DFT results

AMSET in r2SCAN with spin-orbit coupling gives orthorhombic Sr2Sn intermetallic [Pnma] (temperature: 300, carriers: electrons, doping: 19) a μ_n at 300 K from AMSET of 143 cm²/Vs, an AMSET thermopower at n = 10¹⁹ cm⁻³ and T = 300 K of -171 μV/K and a peak n-type thermoelectric power factor S²σ at 300 K from AMSET of 14.3 μW/(cm K²).